Calculated properties

[rev-vdW-DF2] elementary step PFO* + * → PO* + F* on Ir(111): r(P···F) of the scissile bond in the transition structure = 2.31 Å, modulus of the imaginary harmonic frequency of the transition structure on a rigid slab = 192 cm⁻¹, net Bader charge of the adsorbate at the transition state = -0.33 e, ZPE(TS) − ZPE(reactant state) = -0.04 eV